LaSnP2 (space group P4/mmm)
functional: DFT-r2SCAN
volume: 25.5 Å³ per atom

Nb3Mo2WB6 (space group C2)
functional: DFT-PBEsol
density of states within about 0.4 eV of the Fermi level: 0.358 states/eV per atom
shear modulus (Hill average): 204.2 GPa
Young's modulus (Hill average): 501.6 GPa
Poisson's ratio (Hill average): 0.228
longitudinal speed of sound in a polycrystal: 7.883 km/s
transverse speed of sound in a polycrystal: 4.679 km/s

KInF2Cl2 (space group P4/mmm)
functional: DFT-PBEsol
hole mass (harmonic mean over directions): 0.801 m_e
shear modulus (Hill average): 13.42 GPa
Young's modulus (Hill average): 36.42 GPa
elastic constant C11: 117.1 GPa
elastic constant C12: 7.29 GPa

K2BaCdBiSb (space group I212121)
functional: AM05
remark: doubtful: it includes the strain energy of another functional's geometry
energy of formation: -0.48 eV per atom

SnGeO4 (space group Cmmm), ε_biax = +3% in the (001) plane, all other strains zero
functional: DFT-PBEsol
theoretical band gap: 0.40 eV

Zr2C (space group P-31m)
functional: SOGGA11
energy of formation: -0.78 eV per atom

RbLiGa2S4 (space group I-4), +2% biaxial strain parallel to (100)
functional: DFT-r2SCAN
lowest optical phonon at the zone centre (negative if imaginary): 20.58 cm⁻¹

Mg2CdZn2Se5 (space group R3m)
functional: DFT-PBEsol
elastic Debye temperature: 228.2 K